Calculated properties

the 180° DW on (314̄0) in wurtzite-type BN (IDB*-type boundary kinked every 3½ cells, advancing by displacement of its kinks, biaxially strained by +2% in the plane normal to the polar axis) was studied in r2SCAN+rVV10, where its mean B bond length inside a domain equals 1.583 angstrom, its mean B bond length at the domain wall equals 1.577 angstrom and its mean bond length of B at the moving wall's transition state equals 1.574 angstrom.